Relaxed structures from a DFT study of these cases:
- an S vacancy with added F near the interface of amorphous SiO2 on monolayer MoS2
- an S vacancy near the interface of amorphous SiO2 on monolayer MoS2

They can include metastable forms and reference structures, such as a clean host or a free molecule. Learned potentials proposed many of the starting structures, and made any amorphous part.

A periodic cell (FH8Mo16O86S31Si41, charge -4, net moment 1 μB), relaxed in r2SCAN+rVV10:
183
Lattice="12.6898 0 0 0 10.9897 0 0 0 22.2049" pbc="T T T"
S 0.36 0.193 1.421
S 11.426 2.993 1.407
S 0.406 5.762 1.361
S 6.705 0.213 1.501
S 9.886 0.202 1.474
S 3.554 0.26 1.493
S 1.985 3.004 1.487
S 5.112 2.957 1.514
S 8.284 2.966 1.468
S 3.496 5.666 1.517
S 6.692 5.731 1.459
S 9.907 5.702 1.537
S 11.469 8.435 1.5
S 5.114 8.476 1.502
S 8.299 8.459 1.496
S 1.935 8.458 1.558
Mo 0.344 2.065 2.885
Mo 6.728 2.046 3.047
Mo 9.866 2.044 3.001
Mo 1.768 4.812 3.043
Mo 8.238 4.799 3.035
Mo 11.63 4.839 3.017
Mo 3.537 7.538 3.048
Mo 6.708 7.535 3.05
Mo 11.485 10.292 3.018
Mo 1.953 10.353 3.042
Mo 3.537 2.052 3.08
Mo 5.17 4.8 3.054
Mo 0.335 7.449 3.077
Mo 9.881 7.555 3.063
Mo 5.104 10.314 3.064
Mo 8.302 10.292 3.05
S 11.548 2.962 4.543
F 2.425 3.187 4.532
S 6.713 0.222 4.613
S 9.913 0.232 4.569
S 0.387 0.334 4.553
S 5.152 2.962 4.601
S 8.328 2.969 4.587
S 3.489 5.673 4.555
S 6.716 5.727 4.635
S 9.912 5.669 4.561
S 1.938 8.471 4.59
S 5.112 8.461 4.59
S 8.293 8.457 4.614
S 11.473 8.474 4.617
S 3.507 0.247 4.655
S 0.34 5.699 4.787
H 10.985 0.987 6.438
H 4.832 9.007 6.608
H 11.677 6.407 6.756
O 11.147 1.157 7.382
H 10.303 8.153 7.508
O 11.207 6.54 7.609
O 4.716 9.219 7.561
O 11.054 3.872 7.697
O 9.826 8.969 7.736
O 0.733 2.637 7.868
Si 11.786 2.471 8.004
O 7.332 9.82 8.027
Si 10.982 5.24 8.537
Si 5.781 9.991 8.45
O 5.396 0.571 8.64
Si 8.555 8.994 8.688
O 3.243 2.118 8.829
Si 1.678 2.288 9.132
O 8.039 7.518 9.145
O 9.513 5.333 9.238
Si 4.685 1.734 9.465
O 5.674 3.005 9.508
O 6.774 5.283 9.511
O 11.574 2.224 9.643
O 12.145 5.173 9.689
O 1.105 0.879 9.777
Si 8.17 6.06 9.77
O 5.702 9.354 9.954
O 8.925 9.73 10.098
O 1.458 3.452 10.276
Si 5.704 4.391 10.315
O 4.204 4.982 10.335
Si 12.307 1.029 10.433
O 1.83 6.035 10.434
O 11.38 10.692 10.448
Si 0.727 4.855 10.608
O 3.967 7.51 10.726
Si 9.863 10.62 11.01
O 9.263 1.153 11.116
O 4.494 1.393 11.05
Si 3.309 6.098 11.064
Si 4.718 8.86 11.096
O 8.246 6.016 11.403
O 3.57 9.97 11.397
O 6.057 4.273 11.915
O 12.604 1.419 11.995
O 10.698 5.91 11.962
Si 3.875 0.389 12.135
O 9.274 3.592 12.175
O 0.332 4.937 12.212
Si 9.282 5.223 12.334
O 7.133 2.028 12.41
Si 8.759 2.061 12.351
O 5.625 8.659 12.439
O 0.885 10 12.525
O 9.87 10.019 12.537
O 2.517 1.044 12.715
O 3.235 5.882 12.688
O 12.672 7.545 12.729
Si 12.036 6.06 12.845
Si 0.973 0.597 12.887
Si 6.242 3.193 13.095
O 4.943 0.033 13.315
Si 0.825 8.697 13.473
Si 5.937 9.765 13.583
O 7.462 10.267 13.571
O 9.233 1.27 13.71
O 4.83 2.714 13.741
O 2.332 8.135 13.743
Si 9.024 10.634 13.784
O 9.022 5.548 13.89
Si 2.932 6.659 14.075
O 0.547 0.805 14.426
O 7.1 3.739 14.372
O 11.579 5.911 14.398
O 4.333 6.774 14.897
O 0.166 9.209 14.882
O 1.81 5.932 15.018
Si 10.079 5.985 15.03
O 5.656 9.082 15.01
O 9.542 10.034 15.175
Si 4.252 2.759 15.264
O 3.004 3.751 15.295
O 9.537 7.432 15.499
Si 0.422 10.661 15.578
O 3.775 1.303 15.763
Si 4.987 7.888 15.874
Si 6.971 3.559 15.984
Si 2.029 4.742 16.111
O 10.105 4.921 16.239
O 5.392 3.341 16.26
Si 9.406 8.849 16.273
O 1.825 10.608 16.367
O 11.952 0.168 16.541
O 7.785 2.253 16.515
O 0.716 3.882 16.57
O 7.571 4.83 16.791
O 3.805 8.54 16.761
O 6.123 7.309 16.887
Si 2.856 0.714 16.962
O 7.995 9.066 17.055
O 10.655 8.899 17.266
Si 9.062 4.877 17.483
O 2.699 5.314 17.473
O 9.809 1.057 17.674
O 2.048 1.907 17.678
Si 11.365 0.753 17.926
Si 8.588 2.069 17.927
Si 0.825 2.948 17.929
Si 6.851 8.321 17.972
O 3.778 10.917 18.011
Si 3.997 9.32 18.184
O 12.171 2.121 18.261
O 9.228 3.515 18.329
O 9.374 6.181 18.334
O 0.152 8.413 18.588
O 5.583 9.171 18.561
Si 11.335 8.995 18.739
O 7.537 1.52 19.011
O 1.218 3.938 19.134
Si 2.304 5.165 19.074
O 2.855 8.734 19.148
O 11.469 10.596 19.064
O 7.631 7.756 19.254
O 1.584 6.499 19.588
Si 1.408 8.105 19.611
Si 9.088 7.113 19.651
O 10.305 8.21 19.716
O 3.663 4.843 19.861
H 7.701 1.561 19.958
H 3.684 4.886 20.829
O 8.936 6.185 20.909
O 0.903 8.742 20.97
H 9.36 6.169 21.801
H 1.333 8.633 21.854

A periodic cell (FH8Mo16O86S31Si41, charge -4, net moment 1 μB), relaxed in r2SCAN+rVV10:
183
Lattice="12.6898 0 0 0 10.9897 0 0 0 22.2049" pbc="T T T"
S 11.767 2.984 1.251
S 0.615 5.843 1.329
S 3.858 5.777 1.333
S 0.678 0.342 1.442
S 3.86 0.298 1.441
S 2.255 3.008 1.407
S 7.014 5.751 1.446
S 2.261 8.548 1.428
S 5.451 8.522 1.417
S 8.594 8.523 1.41
S 11.748 8.565 1.425
S 7.016 0.295 1.457
S 10.157 0.337 1.487
S 5.4 2.99 1.456
S 8.591 3.023 1.475
S 10.218 5.777 1.492
Mo 2.207 4.898 2.806
Mo 0.581 2.281 2.942
Mo 11.863 4.689 2.945
Mo 3.842 7.589 2.934
Mo 3.823 2.078 3.027
Mo 6.979 2.103 3.029
Mo 10.305 2.241 3.011
Mo 5.393 4.847 2.972
Mo 8.585 4.858 3.016
Mo 0.65 7.648 2.954
Mo 7.029 7.592 2.988
Mo 10.171 7.676 2.997
Mo 5.433 10.341 2.993
Mo 8.554 10.303 3.013
Mo 2.294 10.358 2.984
Mo 11.778 10.373 2.977
S 10.187 0.326 4.507
S 0.684 0.369 4.477
F 2.363 2.553 4.465
S 0.709 5.734 4.494
S 3.739 5.708 4.465
S 6.986 5.76 4.549
S 10.275 5.77 4.499
S 2.263 8.506 4.513
S 5.409 8.48 4.512
S 11.791 8.549 4.546
S 3.858 0.249 4.558
S 6.999 0.271 4.575
S 5.376 3.048 4.573
S 8.604 3.031 4.57
S 8.585 8.495 4.593
S 11.854 3.049 4.719
H 10.871 0.872 6.452
H 4.908 9.031 6.507
H 10.801 6.229 6.585
O 11.054 1.075 7.396
O 4.688 9.263 7.435
O 10.891 6.434 7.553
H 10.221 8.122 7.618
O 10.871 3.792 7.731
O 0.616 2.606 7.866
O 9.783 8.957 7.861
Si 11.666 2.414 7.987
O 7.268 9.808 8.081
Si 5.698 9.978 8.43
Si 10.777 5.169 8.549
O 5.297 0.549 8.671
Si 8.475 8.972 8.763
O 3.131 2.101 8.856
Si 1.557 2.271 9.134
O 7.962 7.483 9.183
O 9.335 5.217 9.323
Si 4.574 1.713 9.487
O 5.554 2.992 9.535
O 11.47 2.185 9.642
O 11.996 5.202 9.648
O 6.598 5.304 9.559
O 1.006 0.86 9.793
Si 8.024 6.025 9.822
O 5.541 9.274 9.895
O 8.804 9.698 10.19
O 1.312 3.455 10.254
Si 12.204 1.002 10.442
Si 5.553 4.373 10.353
O 4.043 4.936 10.378
O 1.685 6.03 10.439
O 11.279 10.662 10.473
Si 0.57 4.854 10.577
O 3.834 7.47 10.774
O 4.393 1.368 11.074
Si 3.153 6.065 11.094
Si 4.602 8.824 11.088
Si 9.772 10.601 11.061
O 9.174 1.135 11.16
O 3.469 9.944 11.406
O 8.089 5.992 11.456
O 12.504 1.394 12.006
O 5.916 4.247 11.95
O 10.551 5.932 11.976
Si 3.773 0.357 12.153
O 9.17 3.582 12.209
O 0.17 4.919 12.181
O 7.031 2.015 12.429
Si 8.658 2.05 12.385
Si 9.153 5.213 12.365
O 5.554 8.649 12.403
O 0.783 9.975 12.546
O 9.808 10.018 12.594
O 2.417 1.013 12.735
O 3.068 5.845 12.717
O 12.561 7.527 12.747
Si 11.905 6.05 12.841
Si 0.87 0.574 12.902
Si 6.131 3.167 13.124
O 4.842 10.982 13.332
Si 0.712 8.676 13.498
Si 5.856 9.734 13.569
O 7.374 10.256 13.562
O 9.125 1.266 13.752
O 4.727 2.678 13.779
O 2.214 8.108 13.782
Si 8.929 10.628 13.82
O 8.908 5.527 13.925
Si 2.81 6.63 14.108
O 0.446 0.786 14.441
O 6.995 3.712 14.398
O 11.472 5.879 14.398
O 4.231 6.741 14.898
O 0.05 9.196 14.902
Si 9.981 5.962 15.049
O 5.604 9.016 14.985
O 1.705 5.907 15.072
O 9.42 10.025 15.219
Si 4.156 2.731 15.304
O 2.916 3.733 15.343
O 9.456 7.415 15.517
Si 0.316 10.648 15.598
O 3.674 1.275 15.796
Si 4.908 7.853 15.866
Si 6.881 3.528 16.012
Si 1.937 4.719 16.163
O 5.304 3.304 16.296
O 10.018 4.899 16.258
Si 9.313 8.825 16.302
O 1.718 10.585 16.389
O 7.701 2.227 16.542
O 11.851 0.166 16.562
O 0.629 3.855 16.624
O 3.734 8.537 16.736
O 7.484 4.802 16.813
O 6.028 7.267 16.894
Si 2.755 0.68 16.993
O 7.906 9.015 17.095
O 10.571 8.883 17.283
Si 8.976 4.852 17.503
O 2.608 5.297 17.521
O 9.716 1.029 17.726
O 1.955 1.87 17.719
Si 11.277 0.732 17.961
Si 8.497 2.047 17.961
Si 0.741 2.918 17.981
Si 6.756 8.264 17.996
O 3.681 10.877 18.034
Si 3.911 9.28 18.18
O 12.081 2.098 18.306
O 9.291 6.158 18.35
O 9.143 3.492 18.352
O 0.052 8.363 18.615
O 5.492 9.123 18.574
Si 11.244 8.968 18.759
O 7.435 1.513 19.04
Si 2.222 5.141 19.125
O 2.771 8.662 19.121
O 11.396 10.565 19.086
O 1.152 3.9 19.185
O 7.525 7.688 19.282
O 1.479 6.463 19.64
Si 1.322 8.071 19.623
Si 9.001 7.08 19.675
O 10.2 8.196 19.73
O 3.592 4.845 19.901
H 7.6 1.535 19.988
H 3.649 4.947 20.864
O 8.891 6.155 20.941
O 0.86 8.762 20.97
H 9.398 6.142 21.788
H 1.374 8.719 21.81

A periodic cell (FH8Mo16O86S31Si41, charge -4, net moment 1 μB), relaxed in r2SCAN+rVV10:
183
Lattice="12.6898 0 0 0 10.9897 0 0 0 22.2049" pbc="T T T"
S 4.058 5.892 1.049
S 4.077 0.43 1.213
S 5.731 3.177 1.204
S 7.275 0.413 1.262
S 10.432 0.415 1.337
S 0.871 0.457 1.296
S 2.449 3.174 1.275
S 8.858 3.189 1.311
S 12.005 3.166 1.336
S 0.949 5.881 1.339
S 7.265 5.914 1.332
S 10.479 5.935 1.346
S 5.646 8.656 1.299
S 8.854 8.652 1.32
S 12.018 8.662 1.343
S 2.545 8.678 1.357
Mo 4.116 2.299 2.694
Mo 7.267 2.232 2.828
Mo 2.726 4.992 2.793
Mo 5.518 5.043 2.793
Mo 4.1 7.517 2.823
Mo 2.483 10.599 2.841
Mo 5.658 10.561 2.805
Mo 0.856 2.243 2.892
Mo 10.413 2.262 2.882
Mo 8.889 5.015 2.885
Mo 12.008 4.973 2.908
Mo 0.924 7.745 2.872
Mo 7.252 7.76 2.86
Mo 10.442 7.756 2.906
Mo 8.819 10.487 2.867
Mo 12.039 10.495 2.894
S 4.068 0.564 4.335
F 2.113 3.203 4.269
S 5.615 3.196 4.349
S 5.603 8.678 4.346
S 7.222 0.425 4.409
S 10.416 0.413 4.413
S 8.801 3.171 4.418
S 1.022 5.846 4.374
S 7.203 5.893 4.378
S 2.572 8.672 4.356
S 8.812 8.662 4.435
S 0.931 0.435 4.465
S 11.99 3.15 4.456
S 10.453 5.929 4.475
S 12.054 8.655 4.458
S 4.098 5.822 4.566
H 4.996 9.42 6.204
H 10.882 0.93 6.404
H 10.824 6.267 6.639
O 4.665 9.833 7.034
O 11.027 1.111 7.359
O 10.845 6.442 7.614
O 10.86 3.795 7.743
H 10.098 8.123 7.668
O 0.573 2.588 7.923
O 9.623 8.946 7.874
Si 11.624 2.407 8.045
O 7.112 9.746 8.19
Si 5.52 9.974 8.352
Si 10.733 5.159 8.589
Si 8.348 8.934 8.826
O 3.074 2.035 8.942
O 5.236 0.445 9.022
Si 1.5 2.228 9.197
O 7.875 7.436 9.24
O 9.285 5.191 9.352
O 5.013 8.887 9.467
O 5.465 2.97 9.633
O 6.55 5.236 9.617
Si 4.488 1.693 9.663
O 11.394 2.148 9.68
O 11.947 5.168 9.691
O 0.922 0.815 9.825
Si 7.964 5.977 9.868
O 8.708 9.656 10.246
O 1.251 3.41 10.315
Si 5.494 4.352 10.449
Si 12.125 0.953 10.48
O 4.011 4.983 10.468
O 1.626 5.989 10.518
O 11.18 10.629 10.478
Si 0.51 4.813 10.635
Si 4.487 8.825 10.962
Si 9.685 10.566 11.1
O 9.077 1.095 11.209
O 3.699 7.464 11.206
O 4.256 1.487 11.267
Si 3.06 6.009 11.257
O 3.444 10.019 11.321
O 8.018 5.956 11.5
O 12.427 1.311 12.047
O 5.848 4.209 12.048
O 10.468 5.871 12.018
O 5.742 8.921 12.003
Si 3.69 0.341 12.241
O 9.082 3.54 12.247
O 0.081 4.852 12.227
Si 8.582 2.01 12.446
Si 9.067 5.167 12.415
O 6.955 1.971 12.526
O 0.703 9.882 12.62
O 9.761 9.988 12.63
O 2.881 5.641 12.842
O 12.45 7.459 12.814
O 2.315 0.909 12.866
Si 11.814 5.976 12.894
Si 0.762 0.482 12.977
Si 6.049 3.121 13.223
Si 5.869 9.695 13.421
O 4.752 10.882 13.396
Si 0.616 8.587 13.58
O 7.342 10.289 13.632
O 9.108 1.243 13.8
O 4.646 2.63 13.884
O 2.1 7.975 13.858
Si 8.908 10.606 13.871
O 8.81 5.485 13.97
Si 2.657 6.484 14.208
O 11.381 5.776 14.444
O 0.275 0.703 14.495
O 6.914 3.66 14.499
O 5.619 8.666 14.628
O 4.087 6.571 14.974
O 12.647 9.116 14.982
Si 9.895 5.885 15.098
O 1.544 5.814 15.195
O 9.416 9.969 15.247
Si 4.065 2.688 15.408
O 2.809 3.67 15.453
O 9.411 7.352 15.562
Si 4.878 7.764 15.736
Si 0.205 10.578 15.671
O 3.594 1.228 15.896
Si 6.793 3.471 16.113
Si 1.812 4.632 16.285
O 9.916 4.8 16.285
Si 9.257 8.77 16.33
O 5.214 3.265 16.395
O 1.626 10.543 16.424
O 3.807 8.68 16.521
O 7.609 2.162 16.635
O 11.766 0.088 16.667
O 0.511 3.759 16.745
O 5.964 7.215 16.816
O 7.404 4.738 16.919
O 7.814 8.983 17.049
Si 2.654 0.623 17.071
O 10.47 8.815 17.363
Si 8.917 4.768 17.564
O 2.482 5.22 17.634
O 9.62 0.941 17.816
O 1.853 1.793 17.823
Si 6.672 8.203 17.936
Si 11.179 0.644 18.068
Si 8.412 1.976 18.052
Si 0.638 2.832 18.108
Si 3.851 9.203 18.07
O 3.559 10.794 18.11
O 11.983 2.003 18.435
O 9.09 3.414 18.417
O 9.286 6.08 18.38
O 5.409 9.04 18.53
O 12.627 8.263 18.716
O 2.698 8.406 18.845
Si 11.135 8.877 18.846
O 7.346 1.467 19.134
Si 2.125 5.061 19.249
O 7.438 7.614 19.213
O 11.29 10.47 19.185
O 1.057 3.814 19.308
Si 1.299 7.989 19.605
Si 8.882 6.991 19.676
O 1.37 6.383 19.762
O 10.076 8.107 19.802
O 3.505 4.777 20
H 7.499 1.468 20.085
H 3.616 4.978 20.95
O 8.737 6.005 20.893
O 1.094 8.857 20.912
H 8.221 6.109 21.729
H 1.648 8.786 21.73

A periodic cell (FH8Mo16O86S31Si41, charge -3), relaxed in r2SCAN+rVV10:
183
Lattice="12.6898 0 0 0 10.9897 0 0 0 22.2049" pbc="T T T"
S 11.893 2.716 1.417
S 0.827 10.927 1.443
S 2.445 2.732 1.459
S 5.511 2.682 1.547
S 8.739 2.718 1.483
S 0.877 5.426 1.504
S 3.972 5.442 1.532
S 7.165 5.445 1.511
S 10.356 5.45 1.514
S 2.412 8.188 1.534
S 5.603 8.201 1.511
S 8.765 8.189 1.526
S 11.947 8.166 1.523
S 4.046 10.914 1.454
S 7.17 10.947 1.508
S 10.356 10.94 1.49
Mo 0.818 1.831 2.903
Mo 3.865 1.656 3.037
Mo 7.178 1.787 3.045
Mo 10.341 1.801 3.018
Mo 11.951 4.506 3.034
Mo 11.955 10.029 3.033
Mo 2.456 10.06 3.036
Mo 2.425 4.493 3.1
Mo 8.758 4.534 3.064
Mo 5.586 4.568 3.077
Mo 0.834 7.225 3.082
Mo 4.016 7.296 3.068
Mo 7.173 7.266 3.079
Mo 10.362 7.274 3.075
Mo 5.589 10.024 3.073
Mo 8.767 10.039 3.058
S 0.868 0.057 4.562
S 5.514 2.662 4.553
S 8.768 2.702 4.61
S 12.021 2.688 4.565
F 2.839 3.027 4.599
S 7.182 5.439 4.641
S 10.373 5.429 4.606
S 3.999 5.476 4.621
S 2.414 8.218 4.602
S 5.6 8.2 4.635
S 8.772 8.204 4.623
S 11.957 8.205 4.624
S 7.18 10.965 4.614
S 10.379 10.96 4.571
S 0.831 5.376 4.662
S 3.968 10.926 4.689
H 11.014 0.972 6.454
H 4.216 9.953 6.604
H 11.219 6.568 6.816
H 9.549 8.934 6.758
O 11.073 1.2 7.394
O 4.385 9.549 7.482
O 10.932 3.912 7.692
O 9.625 9.217 7.682
O 11.136 6.591 7.779
O 0.626 2.705 7.922
Si 11.677 2.526 8.033
O 7.057 9.807 7.975
Si 5.536 10.071 8.449
Si 10.84 5.249 8.599
Si 8.355 9.107 8.643
O 5.336 0.653 8.837
O 3.109 2.128 8.889
O 8.008 7.588 9.11
Si 1.544 2.315 9.196
O 9.349 5.306 9.267
Si 4.566 1.856 9.548
O 5.493 3.169 9.482
O 6.63 5.43 9.515
O 11.428 2.27 9.657
O 0.945 0.9 9.797
O 11.961 5.113 9.78
Si 8.06 6.142 9.775
O 5.427 9.21 9.824
O 8.718 9.87 10.031
Si 5.546 4.547 10.306
O 4.071 5.195 10.321
Si 12.144 1.061 10.443
O 1.325 3.455 10.363
O 11.196 10.743 10.437
O 1.625 6.043 10.482
Si 0.556 4.843 10.69
O 3.579 7.686 10.882
Si 9.67 10.712 10.977
O 9.098 1.253 11.107
Si 3.094 6.19 11.113
Si 4.49 8.969 11.082
O 4.391 1.632 11.156
O 3.472 10.205 11.318
O 8.128 6.115 11.412
O 5.886 4.389 11.902
O 12.429 1.45 12.006
O 10.573 6.016 12.004
Si 3.745 0.563 12.166
O 9.152 3.688 12.187
O 0.169 4.951 12.294
O 6.995 2.154 12.433
Si 8.621 2.163 12.353
Si 9.156 5.318 12.351
O 5.465 8.811 12.382
O 0.782 10.063 12.539
O 9.661 10.084 12.491
O 2.357 1.167 12.724
O 3.063 5.905 12.728
O 12.585 7.586 12.771
Si 0.831 0.666 12.892
Si 11.908 6.121 12.9
Si 6.08 3.318 13.085
O 4.77 0.138 13.359
Si 0.722 8.762 13.491
Si 5.776 9.87 13.568
O 7.297 10.381 13.585
O 9.103 1.349 13.697
O 4.679 2.815 13.745
O 2.236 8.216 13.761
Si 8.869 10.717 13.761
O 8.888 5.623 13.912
Si 2.789 6.723 14.095
O 0.41 0.874 14.432
O 6.911 3.911 14.358
O 11.435 5.992 14.452
O 4.191 6.823 14.92
O 0.054 9.274 14.895
O 1.643 6.037 15.04
O 5.515 9.136 14.973
Si 9.929 6.054 15.066
O 9.423 10.097 15.134
Si 4.095 2.868 15.263
O 2.839 3.849 15.284
O 9.375 7.496 15.541
Si 0.295 10.732 15.582
O 3.619 1.416 15.776
Si 4.847 7.965 15.859
Si 6.804 3.684 15.961
Si 1.862 4.829 16.107
O 5.231 3.451 16.264
O 9.946 5.003 16.291
Si 9.288 8.941 16.258
O 7.629 2.356 16.424
O 1.695 10.689 16.38
O 11.826 0.239 16.544
O 0.549 3.972 16.564
O 3.682 8.644 16.749
O 7.409 4.925 16.813
O 5.992 7.411 16.879
Si 2.7 0.82 16.968
O 7.877 9.191 17.044
O 10.546 8.978 17.248
Si 8.892 4.923 17.522
O 2.542 5.389 17.47
O 9.64 1.117 17.575
O 1.867 1.993 17.69
Si 8.402 2.106 17.845
Si 11.193 0.85 17.893
Si 0.644 3.041 17.922
Si 6.726 8.434 17.935
O 3.642 0.044 18.015
O 11.978 2.227 18.239
Si 3.874 9.435 18.16
O 9.017 3.533 18.328
O 9.219 6.172 18.452
O 5.478 9.328 18.518
O 0.024 8.549 18.674
Si 11.193 9.111 18.733
H 6.821 0.829 18.878
O 7.41 1.576 18.991
O 1.035 4.034 19.13
Si 2.148 5.236 19.062
O 2.755 8.826 19.138
O 11.286 10.712 19.054
O 7.491 7.867 19.223
O 1.469 6.591 19.586
Si 1.317 8.199 19.628
Si 8.936 7.227 19.655
O 10.151 8.323 19.692
O 3.507 4.875 19.837
H 3.542 4.854 20.802
O 8.823 6.413 21.009
O 0.913 8.799 21.044
H 1.46 8.677 21.843
H 8.847 6.853 21.875

A periodic cell (FH8Mo16O86S31Si41, charge -3), relaxed in r2SCAN+rVV10:
183
Lattice="12.6898 0 0 0 10.9897 0 0 0 22.2049" pbc="T T T"
S 3.881 0.128 1.348
S 5.504 2.929 1.343
S 3.88 5.702 1.329
S 7.064 0.177 1.426
S 2.252 2.939 1.431
S 8.643 2.943 1.425
S 5.473 8.392 1.432
S 0.696 0.209 1.458
S 10.231 0.174 1.461
S 11.808 2.903 1.466
S 0.741 5.617 1.478
S 7.047 5.664 1.45
S 10.247 5.695 1.452
S 2.292 8.406 1.474
S 8.651 8.423 1.454
S 11.816 8.429 1.474
Mo 3.901 1.992 2.816
Mo 0.677 2.022 3.036
Mo 7.04 2.026 2.956
Mo 10.194 2.013 3.005
Mo 11.771 4.728 3.016
Mo 2.484 4.755 2.974
Mo 5.39 4.761 2.952
Mo 8.662 4.777 3.001
Mo 3.891 7.449 2.993
Mo 0.707 7.489 3.008
Mo 7.061 7.497 2.994
Mo 10.233 7.514 3.024
Mo 8.629 10.248 3.003
Mo 2.316 10.273 2.981
Mo 5.457 10.252 2.951
Mo 11.835 10.264 3.029
S 7.019 0.198 4.52
S 3.864 0.277 4.49
S 5.365 2.912 4.487
F 1.799 3.123 4.453
S 0.774 5.613 4.503
S 7.013 5.646 4.524
S 2.309 8.418 4.535
S 5.458 8.422 4.521
S 0.762 0.194 4.59
S 10.213 0.178 4.552
S 8.59 2.939 4.55
S 11.769 2.907 4.564
S 3.927 5.648 4.646
S 10.232 5.687 4.585
S 8.624 8.421 4.561
S 11.834 8.418 4.58
H 10.885 0.934 6.475
H 4.9 9.049 6.525
H 10.884 6.32 6.67
O 11.052 1.15 7.409
O 4.643 9.365 7.411
O 10.956 6.506 7.631
O 10.912 3.857 7.708
H 10.248 8.189 7.671
O 9.73 9.005 7.778
O 0.614 2.646 7.89
Si 11.67 2.471 8.039
O 7.236 9.822 8.045
Si 5.676 10.018 8.431
Si 10.797 5.205 8.585
O 5.3 0.589 8.695
Si 8.455 9.009 8.736
O 3.123 2.12 8.86
Si 1.557 2.3 9.161
O 7.986 7.511 9.165
O 9.336 5.239 9.308
Si 4.572 1.759 9.5
O 5.543 3.044 9.514
O 6.605 5.345 9.545
O 11.452 2.237 9.671
O 11.995 5.198 9.692
O 0.98 0.891 9.799
Si 8.03 6.058 9.818
O 5.531 9.285 9.877
O 8.792 9.746 10.15
O 1.317 3.474 10.287
Si 5.55 4.423 10.339
O 4.046 5.001 10.352
O 1.675 6.055 10.446
Si 12.186 1.039 10.464
O 11.254 10.707 10.465
Si 0.578 4.873 10.62
O 3.797 7.531 10.773
Si 9.743 10.642 11.048
O 9.145 1.174 11.148
O 4.392 1.44 11.089
Si 3.149 6.111 11.09
Si 4.585 8.874 11.083
O 8.101 6.029 11.448
O 3.47 10.016 11.379
O 5.906 4.292 11.934
O 12.485 1.43 12.021
O 10.558 5.953 11.985
Si 3.766 0.417 12.155
O 9.162 3.615 12.204
O 0.179 4.948 12.218
O 7.015 2.06 12.432
Si 8.641 2.087 12.382
Si 9.154 5.244 12.369
O 5.535 8.701 12.397
O 0.774 10.015 12.546
O 9.771 10.046 12.573
O 2.402 1.064 12.728
O 3.077 5.878 12.709
O 12.554 7.562 12.75
Si 0.862 0.612 12.911
Si 11.904 6.084 12.863
Si 6.112 3.217 13.115
O 4.823 0.04 13.335
Si 0.708 8.713 13.494
Si 5.833 9.778 13.572
O 7.353 10.295 13.573
O 9.116 1.297 13.74
O 4.709 2.725 13.768
O 2.214 8.148 13.763
Si 8.911 10.661 13.811
O 8.902 5.561 13.926
Si 2.799 6.666 14.095
O 0.443 0.822 14.45
O 6.969 3.778 14.386
O 11.461 5.924 14.417
O 4.208 6.773 14.904
O 0.051 9.227 14.903
O 1.675 5.947 15.039
O 5.568 9.059 14.982
Si 9.966 5.997 15.058
O 9.422 10.055 15.201
Si 4.135 2.778 15.292
O 2.888 3.772 15.323
O 9.43 7.445 15.527
Si 0.311 10.678 15.6
O 3.656 1.323 15.79
Si 4.879 7.893 15.864
Si 6.854 3.586 15.997
Si 1.903 4.759 16.13
O 5.278 3.36 16.285
O 9.999 4.932 16.268
Si 9.297 8.865 16.292
O 1.709 10.622 16.398
O 7.677 2.278 16.51
O 11.84 0.189 16.561
O 0.597 3.894 16.597
O 3.709 8.577 16.742
O 7.462 4.85 16.814
O 6.007 7.315 16.887
Si 2.74 0.73 16.988
O 7.888 9.072 17.079
O 10.551 8.915 17.283
Si 8.951 4.882 17.506
O 2.567 5.348 17.488
O 9.692 1.068 17.691
O 1.93 1.919 17.71
Si 11.25 0.774 17.943
Si 8.465 2.076 17.927
Si 0.71 2.962 17.955
Si 6.735 8.322 17.974
O 3.666 10.932 18.034
Si 3.895 9.335 18.175
O 12.052 2.141 18.292
O 9.103 3.517 18.352
O 9.281 6.173 18.374
O 0.036 8.43 18.64
O 5.476 9.179 18.567
Si 11.221 9.02 18.756
O 7.398 1.519 18.992
Si 2.193 5.184 19.088
O 2.759 8.723 19.132
O 11.354 10.618 19.085
O 1.113 3.953 19.16
O 7.506 7.743 19.258
O 1.471 6.509 19.632
Si 1.317 8.118 19.622
Si 8.973 7.137 19.656
O 10.186 8.235 19.732
H 7.558 1.536 19.939
O 3.567 4.87 19.855
H 3.629 4.985 20.814
O 8.804 6.278 20.972
O 0.872 8.772 21.001
H 9.426 6.199 21.719
H 1.407 8.688 21.817
